C8H9FN2O3 (P-1, no. 2) was studied in r2SCAN+D4 (remark: doubtful), where its hole mass (harmonic mean over directions) equals 2.850 m_e.

AgScSeS (R3m, no. 160) was studied in GGA-PBEsol, where its hole mass (harmonic mean over directions) equals 0.264 m_e.

Within TASK, Mg2Cd6S7Se (P3m1, no. 156) is found to have a hole mass (harmonic mean over directions) of 0.593 m_e.

Within GGA-PBEsol, Cu2GaAlS4 (I-4, no. 82) (+3% uniaxial strain along [110], other dimensions held) is found to have a hole mass (harmonic mean over directions) of 0.510 m_e, an energy relative to the unstrained cell of 6.923 meV/atom and a uniaxial stress, positive in tension of 4.146 GPa.

Ag3CuSe2 (R-3m, no. 166) was studied in GGA-PBEsol, where its hole mass (harmonic mean over directions) equals 0.593 m_e and its energy relative to the R32 structure equals 164.0 meV/atom.

Mg5HgS4Se2 (P3m1, no. 156) (-3% biaxial strain in the (11-20) plane) was studied in LAK, where its hole mass (harmonic mean over directions) equals 0.580 m_e and its median energy of the optical transitions equals 7.227 eV.

Na2MgSnS4 (I-42m, no. 121) was studied in TASK (remark: doubtful), where its hole mass (harmonic mean over directions) equals 0.845 m_e.

C7H8S (P2_1, no. 4) (+2.4% biaxial strain in the (010) plane) was studied in rVV10, where its hole mass (harmonic mean over directions) equals 6.391 m_e, its energy relative to the unstrained cell equals 0.295 meV/atom and its mean in-plane stress, positive in tension equals 0.185 GPa.

YScAl2N4 (I-4m2) was studied in r²SCAN, where its hole mass (harmonic mean over directions) equals 0.442 m_e and its median energy of the optical transitions equals 6.873 eV.

C22Br14 (C2/m, no. 12) was studied in r2SCAN+rVV10, where its hole mass (harmonic mean over directions) equals 2.145 m_e.

CaGa4O7 (C2/c, no. 15) (+0.8% uniaxial strain along [100]) was studied in r²SCAN (remark: doubtful), where its hole mass (harmonic mean over directions) equals 1.802 m_e.

AgAlTiS4 (C2, no. 5) was studied in rSCAN, where its hole mass (harmonic mean over directions) equals 1.152 m_e.

Within r2SCAN+rVV10, TlNbOBr4 (C2, no. 5) is found to have a hole mass (harmonic mean over directions) of 0.596 m_e.

Within LDA, C16H4Br4N4 (P-1, no. 2) (remark: doubtful) is found to have a hole mass (harmonic mean over directions) of 1.114 m_e.

Within r²SCAN, Zn3Al2O6 (R3m, no. 160) is found to have a hole mass (harmonic mean over directions) of 1.383 m_e, a shear modulus (Hill average) of 57.75 GPa, a Young's modulus (Hill average) of 156.9 GPa, an elastic constant C11 of 261.6 GPa and an elastic constant C12 of 162.8 GPa.

Within EV93, Mg2CdHgSeTe3 (Pm, no. 6) is found to have a hole mass (harmonic mean over directions) of 0.422 m_e.